Within r²SCAN, a (010) film of TiRh2 (~8 Å thick) is found to have a work function of 4.44 eV.
A (100) film of ZrAuCu (about 8 Å thick) was studied in WC, where its work function equals 3.54 eV.
Within SG4, a (100)-oriented surface of CaNbIr2Al (I-4m2) (film thickness 8.3 Å) is found to have a work function of 3.72 eV.
Within HSE, a (100)-oriented surface of Ru3CoAl4 (I4/mmm) (film thickness 4.2 Å) is found to have a work function of 4.77 eV.
A (110) film of Ta2AuAl (~8 Å thick, outermost Al replaced by Ga) was studied in GGA-PBEsol, where its work function equals 4.60 eV.
A (001) film of MgRuO4 (around 10 Å in thickness, indices relative to the ordered structure's axes) was studied in GGA-PBEsol, where its work function equals 5.70 eV.
Within r2SCAN+SOC, the (110) surface of Sc4Zr (I4/m) (5.1 Å film) is found to have a work function of 2.99 eV.
Within LDA, the (101) surface of MoRu3Si2 (P4/mmm) (11.0 Å film) is found to have a work function of 4.60 eV.